According to r2SCAN+rVV10, one adsorbed Re atom on an Ta(110) substrate has a nearest Ta neighbor distance in the transition-state geometry of the most favorable hop of 2.39 angstrom, a perpendicular height at the transition state for the most favourable hop, referenced to the clean surface's highest atom of 1.76 angstrom, a Bader charge at the saddle point for the most favorable hop of -0.94 e and an adatom spin moment magnitude (Hirshfeld) at the lowest-barrier hopping saddle point of 0.00 μ_B.